With scalar-relativistic LDA, we obtain for the chromium–bromine neutral-atom pair in isolation (lowest state found, impact parameter b = 0, vs. Ecm) (remark: not checked against measurements) a turning-point distance for a collision energy of 1 eV of 1.702 angstrom, a turning-point distance for a collision energy of 3 eV of 1.638 angstrom, a turning-point distance for a collision energy of 10 eV of 1.491 angstrom, a turning-point distance for a collision energy of 30 eV of 1.285 angstrom, a turning-point distance for a collision energy of 100 eV of 1.023 angstrom and a turning-point distance for a collision energy of 300 eV of 0.793 angstrom. Calculations on the oxygen–germanium neutral-atom pair in isolation (lowest state found, impact parameter b = 0, vs. Ecm) with scalar-relativistic Hartree-Fock (remark: not checked against measurements) yield a turning-point distance for a collision energy of 1 eV of 1.309 angstrom, a turning-point distance for a collision energy of 3 eV of 1.265 angstrom, a turning-point distance for a collision energy of 10 eV of 1.165 angstrom, a turning-point distance for a collision energy of 30 eV of 1.022 angstrom, a turning-point distance for a collision energy of 100 eV of 0.813 angstrom and a turning-point distance for a collision energy of 300 eV of 0.592 angstrom. With scalar-relativistic PBE0, we obtain for an isolated pair of neutral H and S atoms (lowest electronic state found, head-on collision, by centre-of-mass energy) (remark: not checked against measurements) a turning-point distance for a collision energy of 1000 eV of 0.1177 angstrom and a turning-point distance for a collision energy of 3000 eV of 0.0543 angstrom. Calculations on the selenium–ruthenium neutral-atom pair in isolation (lowest state found, impact parameter b = 0, vs. Ecm) with scalar-relativistic CCSD(T) (remark: not checked against measurements) yield a turning-point distance for a collision energy of 1 eV of 1.748 angstrom, a turning-point distance for a collision energy of 3 eV of 1.680 angstrom, a turning-point distance for a collision energy of 10 eV of 1.538 angstrom, a turning-point distance for a collision energy of 30 eV of 1.352 angstrom, a turning-point distance for a collision energy of 100 eV of 1.113 angstrom and a turning-point distance for a collision energy of 300 eV of 0.878 angstrom. With scalar-relativistic MP2, we obtain for the argon–cobalt neutral-atom pair in isolation (lowest state found, impact parameter b = 0, vs. Ecm) (remark: not checked against measurements) a turning-point distance for a collision energy of 1 eV of 2.014 angstrom, a turning-point distance for a collision energy of 30 eV of 1.169 angstrom, a turning-point distance for a collision energy of 100 eV of 0.897 angstrom, a turning-point distance for a collision energy of 300 eV of 0.691 angstrom and a turning-point distance for a collision energy of 1000 eV of 0.4887 angstrom. Calculations on the molybdenum–iridium neutral-atom pair in isolation (lowest state found, impact parameter b = 0, vs. Ecm) with scalar-relativistic LDA (remark: not checked against measurements) yield a turning-point distance for a collision energy of 300 eV of 0.949 angstrom, a turning-point distance for a collision energy of 1000 eV of 0.721 angstrom and a turning-point distance for a collision energy of 3000 eV of 0.529 angstrom. With scalar-relativistic PBE0, we obtain for the argon–technetium neutral-atom pair in isolation (lowest state found, impact parameter b = 0, vs. Ecm) (remark: not checked against measurements) a turning-point distance for a collision energy of 1000 eV of 0.560 angstrom and a turning-point distance for a collision energy of 3000 eV of 0.383 angstrom. With scalar-relativistic Hartree-Fock, we obtain for the copper–zirconium neutral-atom pair in isolation (lowest state found, impact parameter b = 0, vs. Ecm) (remark: not checked against measurements) a turning-point distance for a collision energy of 3 eV of 1.951 angstrom, a turning-point distance for a collision energy of 10 eV of 1.586 angstrom, a turning-point distance for a collision energy of 30 eV of 1.305 angstrom, a turning-point distance for a collision energy of 100 eV of 1.032 angstrom, a turning-point distance for a collision energy of 300 eV of 0.808 angstrom and a turning-point distance for a collision energy of 1000 eV of 0.604 angstrom. Calculations on the nitrogen–xenon neutral-atom pair in isolation (lowest state found, impact parameter b = 0, vs. Ecm) with scalar-relativistic PBE0 (remark: not checked against measurements) yield a turning-point distance for a collision energy of 1000 eV of 0.4599 angstrom and a turning-point distance for a collision energy of 3000 eV of 0.2939 angstrom. Calculations on the boron–selenium neutral-atom pair in isolation (lowest state found, impact parameter b = 0, vs. Ecm) with scalar-relativistic r2SCAN (remark: not checked against measurements) yield a turning-point distance for a collision energy of 1 eV of 1.319 angstrom, a turning-point distance for a collision energy of 3 eV of 1.276 angstrom, a turning-point distance for a collision energy of 10 eV of 1.170 angstrom, a turning-point distance for a collision energy of 30 eV of 1.004 angstrom, a turning-point distance for a collision energy of 100 eV of 0.755 angstrom and a turning-point distance for a collision energy of 300 eV of 0.540 angstrom. With scalar-relativistic PBE0, we obtain for the tungsten–gold neutral-atom pair in isolation (lowest state found, impact parameter b = 0, vs. Ecm) (remark: not checked against measurements; lacks spin-orbit coupling, which matters here) a turning-point distance for a collision energy of 1 eV of 1.989 angstrom, a turning-point distance for a collision energy of 3 eV of 1.900 angstrom, a turning-point distance for a collision energy of 10 eV of 1.725 angstrom, a turning-point distance for a collision energy of 30 eV of 1.506 angstrom, a turning-point distance for a collision energy of 100 eV of 1.241 angstrom and a turning-point distance for a collision energy of 300 eV of 1.008 angstrom. Calculations on the sodium–chlorine neutral-atom pair in isolation (lowest state found, impact parameter b = 0, vs. Ecm) with scalar-relativistic MP2 (remark: not checked against measurements) yield a turning-point distance for a collision energy of 1 eV of 1.641 angstrom, a turning-point distance for a collision energy of 3 eV of 1.566 angstrom, a turning-point distance for a collision energy of 10 eV of 1.393 angstrom, a turning-point distance for a collision energy of 30 eV of 1.121 angstrom, a turning-point distance for a collision energy of 100 eV of 0.811 angstrom and a turning-point distance for a collision energy of 300 eV of 0.595 angstrom. With scalar-relativistic PBE0, we obtain for the beryllium–fluorine neutral-atom pair in isolation (lowest state found, impact parameter b = 0, vs. Ecm) (remark: not checked against measurements) a turning-point distance for a collision energy of 1000 eV of 0.1894 angstrom and a turning-point distance for a collision energy of 3000 eV of 0.0984 angstrom. With scalar-relativistic MP2, we obtain for an isolated pair of neutral Ne and Mn atoms (lowest electronic state found, head-on collision, by centre-of-mass energy) (remark: not checked against measurements) a turning-point distance for a collision energy of 1000 eV of 0.403 angstrom and a turning-point distance for a collision energy of 3000 eV of 0.2541 angstrom. With scalar-relativistic Hartree-Fock, we obtain for an isolated pair of neutral P and Rb atoms (lowest electronic state found, head-on collision, by centre-of-mass energy) (remark: not checked against measurements) a turning-point distance for a collision energy of 1000 eV of 0.522 angstrom and a turning-point distance for a collision energy of 3000 eV of 0.3432 angstrom. Calculations on the hydrogen–phosphorus neutral-atom pair in isolation (lowest state found, impact parameter b = 0, vs. Ecm) with scalar-relativistic PBE0 (remark: not checked against measurements) yield a turning-point distance for a collision energy of 1000 eV of 0.1138 angstrom and a turning-point distance for a collision energy of 3000 eV of 0.0518 angstrom. Calculations on the fluorine–cadmium neutral-atom pair in isolation (lowest state found, impact parameter b = 0, vs. Ecm) with scalar-relativistic r2SCAN (remark: not checked against measurements) yield a turning-point distance for a collision energy of 1000 eV of 0.4766 angstrom and a turning-point distance for a collision energy of 3000 eV of 0.3103 angstrom. Calculations on the magnesium–potassium neutral-atom pair in isolation (lowest state found, impact parameter b = 0, vs. Ecm) with scalar-relativistic r2SCAN (remark: not checked against measurements) yield a turning-point distance for a collision energy of 1 eV of 2.595 angstrom, a turning-point distance for a collision energy of 3 eV of 2.089 angstrom, a turning-point distance for a collision energy of 10 eV of 1.587 angstrom, a turning-point distance for a collision energy of 30 eV of 1.252 angstrom, a turning-point distance for a collision energy of 100 eV of 0.903 angstrom and a turning-point distance for a collision energy of 300 eV of 0.626 angstrom. Calculations on an isolated pair of neutral Tl and Pb atoms (lowest electronic state found, head-on collision, by centre-of-mass energy) with scalar-relativistic LDA (remark: not checked against measurements) yield a turning-point distance for a collision energy of 300 eV of 1.077 angstrom, a turning-point distance for a collision energy of 1000 eV of 0.817 angstrom and a turning-point distance for a collision energy of 3000 eV of 0.610 angstrom. With scalar-relativistic Hartree-Fock, we obtain for the magnesium–zirconium neutral-atom pair in isolation (lowest state found, impact parameter b = 0, vs. Ecm) (remark: not checked against measurements) a turning-point distance for a collision energy of 1 eV of 2.402 angstrom, a turning-point distance for a collision energy of 3 eV of 2.067 angstrom, a turning-point distance for a collision energy of 10 eV of 1.666 angstrom, a turning-point distance for a collision energy of 30 eV of 1.327 angstrom, a turning-point distance for a collision energy of 100 eV of 1.001 angstrom and a turning-point distance for a collision energy of 300 eV of 0.720 angstrom. Calculations on the chromium–rhenium neutral-atom pair in isolation (lowest state found, impact parameter b = 0, vs. Ecm) with scalar-relativistic Hartree-Fock (remark: not checked against measurements) yield a turning-point distance for a collision energy of 300 eV of 0.844 angstrom, a turning-point distance for a collision energy of 1000 eV of 0.634 angstrom and a turning-point distance for a collision energy of 3000 eV of 0.4568 angstrom. Calculations on an isolated pair of neutral Ne and Sc atoms (lowest electronic state found, head-on collision, by centre-of-mass energy) with scalar-relativistic LDA (remark: not checked against measurements) yield a turning-point distance for a collision energy of 1000 eV of 0.3931 angstrom and a turning-point distance for a collision energy of 3000 eV of 0.2405 angstrom. Calculations on an isolated pair of neutral Ba and Pt atoms (lowest electronic state found, head-on collision, by centre-of-mass energy) with scalar-relativistic ωB97M-V (remark: not checked against measurements) yield a turning-point distance for a collision energy of 300 eV of 1.026 angstrom, a turning-point distance for a collision energy of 1000 eV of 0.775 angstrom and a turning-point distance for a collision energy of 3000 eV of 0.571 angstrom. Calculations on the sodium–gallium neutral-atom pair in isolation (lowest state found, impact parameter b = 0, vs. Ecm) with scalar-relativistic Hartree-Fock (remark: not checked against measurements) yield a turning-point distance for a collision energy of 1000 eV of 0.4386 angstrom and a turning-point distance for a collision energy of 3000 eV of 0.2887 angstrom.